Within PBEsol, NiAs-type TiAs (P63/mmc) (-0.8% (0001) biaxial strain) is found to have a wavenumber of the lowest-lying optical phonon at the Brillouin zone centre (negative if imaginary) of 190.5 cm⁻¹.
Within PBEsol, rock-salt CeO (-1% (111) biaxial strain) is found to have a wavenumber of the lowest-lying optical phonon at the Brillouin zone centre (negative if imaginary) of 381.8 cm⁻¹.
Within SevenNet-l3i5 (machine-learned potential), Nb2WTiO8 (Pm) is found to have a wavenumber of the lowest-lying optical phonon at the Brillouin zone centre (negative if imaginary) of -42.89 cm⁻¹.
2H-ScCuO2 was studied in PBEsol, where its wavenumber of the lowest-lying optical phonon at the Brillouin zone centre (negative if imaginary) equals 50.30 cm⁻¹.
K3Cl2I (P-6m2) was studied in LDA, where its wavenumber of the lowest-lying optical phonon at the Brillouin zone centre (negative if imaginary) equals 56.36 cm⁻¹ and its mean high-frequency relative permittivity equals 2.773.
Within MACE-MPA-0 (machine-learned potential), CaZnO2 (Cm) is found to have a wavenumber of the lowest-lying optical phonon at the Brillouin zone centre (negative if imaginary) of 84.45 cm⁻¹.
In2GaSb2As (Imm2) was studied in r²SCAN, where its wavenumber of the lowest-lying optical phonon at the Brillouin zone centre (negative if imaginary) equals 40.31 cm⁻¹.
Li2TiO3 (C2/c) (lattice parameters set to Li2ZrO3 values) was studied in PBEsol, where its wavenumber of the lowest-lying optical phonon at the Brillouin zone centre (negative if imaginary) equals -276.6 cm⁻¹, its mean high-frequency relative permittivity equals 5.346 and its n∞ (orientational average) equals 2.312.
Within PBEsol+D3(BJ), ordered AlAs0.5Sb0.5 (R3m) is found to have a wavenumber of the lowest-lying optical phonon at the Brillouin zone centre (negative if imaginary) of 53.08 cm⁻¹.
Within PET-OMAD-S+D3(BJ) (machine-learned potential), MoSeTe (P-3m1) is found to have a wavenumber of the lowest-lying optical phonon at the Brillouin zone centre (negative if imaginary) of 33.24 cm⁻¹.
BiNbCl8 (C2/m) was studied in PET-OMat-S+D3(BJ) (machine-learned potential), where its wavenumber of the lowest-lying optical phonon at the Brillouin zone centre (negative if imaginary) equals 32.94 cm⁻¹.
Within PET-OMAD-S (machine-learned potential), InGa2SbAs2 (P3m1) is found to have a wavenumber of the lowest-lying optical phonon at the Brillouin zone centre (negative if imaginary) of 40.70 cm⁻¹.
Within PBEsol, YAl2Si2 (P-3m1) (at 2 gigapascals) is found to have a wavenumber of the lowest-lying optical phonon at the Brillouin zone centre (negative if imaginary) of 155.8 cm⁻¹.
L12 PdNi3 was studied in PBEsol, where its wavenumber of the lowest-lying optical phonon at the Brillouin zone centre (negative if imaginary) equals 170.6 cm⁻¹.
TlYTe2 (I4/mcm) was studied in PBEsol, where its wavenumber of the lowest-lying optical phonon at the Brillouin zone centre (negative if imaginary) equals 27.25 cm⁻¹.
Within PET-MAD-S 1.6 (machine-learned potential), TaSiC2 (P63mc) is found to have a wavenumber of the lowest-lying optical phonon at the Brillouin zone centre (negative if imaginary) of 71.01 cm⁻¹.
Within PET-OMAD-S (machine-learned potential), HfZr2TiSi8 (Amm2) is found to have a wavenumber of the lowest-lying optical phonon at the Brillouin zone centre (negative if imaginary) of 140.2 cm⁻¹.
Within optB88-vdW, rutile IrO2 is found to have a wavenumber of the lowest-lying optical phonon at the Brillouin zone centre (negative if imaginary) of 158.2 cm⁻¹.
Within MACE-MPA-0 (machine-learned potential), Cu2BiGaO4 (P-3m1) is found to have a wavenumber of the lowest-lying optical phonon at the Brillouin zone centre (negative if imaginary) of 31.56 cm⁻¹.
Within r²SCAN, WNi2Al (Fm-3m) is found to have a wavenumber of the lowest-lying optical phonon at the Brillouin zone centre (negative if imaginary) of 152.4 cm⁻¹.
InGa5Te6 (Cm) was studied in PET-MAD-S 1.6+D3(BJ) (machine-learned potential), where its wavenumber of the lowest-lying optical phonon at the Brillouin zone centre (negative if imaginary) equals 42.72 cm⁻¹.
MgSe (P63mc) was studied in PBE, where its wavenumber of the lowest-lying optical phonon at the Brillouin zone centre (negative if imaginary) equals 42.32 cm⁻¹ and its mean high-frequency relative permittivity equals 4.642. Measurements on MgSe (rock-salt, Fm-3m) find an electronic permittivity of 5.95.
NiHg4 (Im-3m) (at 6 GPa) was studied in PBEsol, where its wavenumber of the lowest-lying optical phonon at the Brillouin zone centre (negative if imaginary) equals 28.36 cm⁻¹.
Within PBEsol, CuInO2 (R3m) is found to have a wavenumber of the lowest-lying optical phonon at the Brillouin zone centre (negative if imaginary) of 53.77 cm⁻¹.